When NaSbP2S6(001) (No. 4) is calculated with r²SCAN+rVV10, the surface energy is 0.28 J m-2. When Fe4Ti2O9 (No. 9) is calculated with r2SCAN meta-GGA, the cell volume per atom is 10.2 Å3/atom. We ran r²SCAN+rVV10 on Mg4Te3S(010) (No. 31) and found that its surface energy is 0.47 J m-2. We ran r²SCAN+D4 on Cu2MoSe4 (No. 121) and found that its calculated smallest valence-to-conduction band separation at the same k-point is 1.28 eV. We ran LAK on HfMo31S64 (P-6m2) and found that its calculated E_g (LAK) is 0.09 eV. We ran r2SCAN meta-GGA on Lu15ScO16Se8(120) (No. 8) and found that its surface energy is 0.75 J m-2. We ran r2SCAN meta-GGA on Mn9Fe4Ga11 (No. 65) and found that its average vacancy-set energy is 0.25 eV. When LaCu2Sb2 (No. 129) is calculated with r²SCAN+rVV10, the average surface energy of the equilibrium crystal shape is 0.783 J m-2, the dominant facet family's share of the equilibrium crystal shape (ECS) area is 40 %, the particle flatness (Wulff model) is 1, the elongation of the equilibrium morphology is 1.05, the Wulff shape sphericity Ψ is 0.95 and the nanoparticle formation energy (size 5 nm) is -0.450 eV per atom. When Mg2NCl(10-14) (No. 166) is calculated with r2SCAN meta-GGA, the depth of the valence band maximum below the vacuum level in semilocal DFT is 4.90 eV and the electron affinity (semilocal DFT) is 1.77 eV. When PuCo2B2 (No. 139) is calculated with r2SCAN meta-GGA, the cell volume per atom is 12.0 Å3/atom. When CuCdAlS3 (C222) is calculated with HSE06 hybrid DFT, the cell volume per atom is 20.8 Å3/atom. When the (102) surface of Pt2ZnAl (P4/mmm) is calculated with RPBE, the E_ad of H using RPBE is -0.15 eV, the energy of adsorption of CO (GGA-RPBE) is -0.748 eV and the E_ads(H) − E_ads(CO) (RPBE) is 0.60 eV.